DFT results

compound & symmetry & case & functional & result \\
\hline
W$_{2}$TiB$_{2}$ & P4/mbm & - & r²SCAN & electronic DOS at the Fermi energy 0.19 per eV per atom \\
La2Cu2O5 & Pbam & - & r²SCAN & hole effective mass along the c axis 2.1 m0; hole effective mass along the a axis 3.3 m0; hole effective mass along the b axis 3.6 m0 \\
SnNi$_{4}$La$_{2}$Sb$_{3}$ & P$\bar{4}$m2 & - & r²SCAN & absorptive part of the interband relative permittivity at 0.5 eV 36; absorptive part of the interband relative permittivity at 0.75 eV 27; absorptive part of the interband relative permittivity at 1 eV 20; absorptive part of the interband relative permittivity at 1.25 eV 18; absorptive part of the interband relative permittivity at 1.5 eV 15; absorptive part of the interband relative permittivity at 2 eV 15 \\
CoFeP$_{6}$ & C2/m & - & HSE & calculated energy gap 0.00 eV \\
Al$_{3}$Ni$_{2}$Ca$_{2}$ & C2/m & - & r²SCAN & absorptive part of the interband relative permittivity at 0.5 eV 48; absorptive part of the interband relative permittivity at 0.75 eV 45; absorptive part of the interband relative permittivity at 1 eV 28; absorptive part of the interband relative permittivity at 1.25 eV 21; absorptive part of the interband relative permittivity at 1.5 eV 17; absorptive part of the interband relative permittivity at 2 eV 14 \\
RhMgGd$_{2}$O$_{6}$ & P2$_{1}$/c & - & r²SCAN & per-atom electron population of the occupied Gd(5d) states 1.2; Gd 5d-band center vs. E$_{F}$ (occupied states) -3.77 eV; per-atom electron population of the occupied Gd(4f) states 7.1; Gd 4f-band center vs. E$_{F}$ (occupied states) -3.38 eV; per-atom electron population of the occupied Rh(4d) states 7.0; Rh 4d-band center vs. E$_{F}$ (occupied states) -3.38 eV \\
AgAu4Zn7 & P-1 & - & r²SCAN & electronic DOS at the Fermi energy 0.22 per eV per atom \\
Al$_{3}$CuSc$_{2}$ & P6$_{3}$/mmc & - & r²SCAN & magnetic moment 0.00 μ_B/atom \\
Cs3LaTb2Te6 & C2/m & - & r²SCAN+rVV10 & electron density-of-states effective mass 1.2 m0; conduction-band effective DOS at 300 K 3.5e+19 per cm³; energy separation to the next conduction band 0.25 eV; hole eff. mass 0.62 m0; m$_{h}$* (DOS) 1.2 m0; N$_{v}$ at 300 K 3.3e+19 per cm³ \\
Si$_{2}$H$_{2}$S$_{3}$ & P$\bar{4}$2$_{1}$c & - & r²SCAN+rVV10 & m* of holes parallel to the (001) plane 2.4 m0; hole effective mass along the c axis 5.5 m0 \\
BiCaRbCl$_{6}$ & P$\bar{3}$1c & - & r²SCAN shifted to the HSE06 gap+SOC & long-wavelength refractive index 1.79; high-frequency relative permittivity 3.20; index of refraction at 589 nm 1.85; long-wavelength birefringence 0.024; birefringence at a wavelength of 589 nm 0.028; ν$_{d}$ 17 \\
PdMn$_{2}$S$_{4}$ & Fd$\bar{3}$m & - & r²SCAN & S quadrupolar asymmetry parameter η$_{Q}$ 0.00; unsigned quadrupole coupling constant (QCC) of S 2.87 MHz; highest pure quadrupole resonance frequency of sulfur 1.43 MHz \\
Zn$_{5}$CuNi & P4/mmm & - & r²SCAN & electric field gradient V$_{zz}$ at Ni 1.32 ×10²¹ V/m²; Ni quadrupolar asymmetry parameter η$_{Q}$ 0.00; unsigned quadrupole coupling constant (QCC) of Ni 5.16 MHz; highest pure quadrupole resonance frequency of nickel 2.58 MHz; electric field gradient V$_{zz}$ at Cu 1.13 ×10²¹ V/m²; Cu quadrupolar asymmetry parameter η$_{Q}$ 0.00 \\
Ga$_{4}$Mg$_{7}$Sr$_{3}$ & C2/m & - & r²SCAN & absorptive part of the interband relative permittivity at 3 eV 10; absorptive part of the interband relative permittivity at 5 eV 3.0 \\
MoW$_{5}$Nb$_{6}$ & Immm & - & r²SCAN & heat of formation -0.05 eV/atom \\
PdCo$_{2}$Y$_{3}$ & P4/mmm & - & r²SCAN & plasma frequency ω$_{p}$ 4.44 eV; rms band velocity at the Fermi level 6.26 ×10⁵ m/s; λ × ρ$_{0}$ 16.5 ×10⁻¹⁶ Ω m²; lowest Drude plasma frequency 4.20 eV; plasma frequency along the direction where it is highest 4.55 eV; ρλ along the most favorable axis 15.0 ×10⁻¹⁶ Ω m² \\
Sn$_{4}$GaCu$_{3}$La$_{2}$ & P$\bar{4}$m2 & - & r²SCAN & mean Bader charge on lanthanum atoms 1.50 e; mean Bader charge on copper atoms -0.42 e; mean Bader charge on gallium atoms -0.19 e; mean Bader charge on tin atoms -0.39 e \\
SnGaIn & Fmmm & 119Sn Mössbauer spectrum & r²SCAN & δ$_{IS}$ (Sn, rel. to CaSnO$_{3}$ or SnO$_{2}$) 2.92 mm/s; quadrupole splitting ΔE$_{Q}$ of Sn 0.21 mm/s; electric field gradient V$_{zz}$ at Sn -2.34 ×10²¹ V/m²; Sn quadrupolar asymmetry parameter η$_{Q}$ 0.72 \\
IrCo$_{3}$ & Pnma & - & r²SCAN & plasma frequency ω$_{p}$ 4.18 eV; rms band velocity at the Fermi level 3.27 ×10⁵ m/s; λ × ρ$_{0}$ 10.8 ×10⁻¹⁶ Ω m²; lowest Drude plasma frequency 4.03 eV; plasma frequency along the direction where it is highest 4.30 eV; ρλ along the most favorable axis 10.1 ×10⁻¹⁶ Ω m² \\
NpTlBr$_{6}$ & C2/m & - & r²SCAN+rVV10 & m$_{h}$* (DOS) 6.6 m0; N$_{v}$ at 300 K 4.2e+20 per cm³; splitting between the top valence band and the next same-spin band 0.19 eV \\
Sn$_{6}$Pt$_{2}$Pd & P$\bar{3}$m1 & - & r²SCAN & per-atom electron population of the occupied Pd(4d) states 9.3; Pd 4d-band center vs. E$_{F}$ (occupied states) -3.89 eV; per-atom electron population of the occupied Pt(5d) states 9.0; Pt 5d-band center vs. E$_{F}$ (occupied states) -4.08 eV; per-atom electron population of the occupied Sn(5s) states 1.5; Sn 5s-band center vs. E$_{F}$ (occupied states) -7.57 eV \\
BaSnAs$_{2}$O$_{8}$ & C2/m & - & r²SCAN & CBM effective mass 0.48 m0 \\
Os$_{2}$Zr$_{4}$C & Fd$\bar{3}$m & - & r²SCAN & reflectance at 450 nm 50 %; reflectance at 550 nm 57 %; reflectance at 633 nm 60 %; reflectance at 650 nm 60 % \\
SnMn$_{2}$ZnO$_{6}$ & R3 & - & r²SCAN+U & B$_{0}$ 173 GPa \\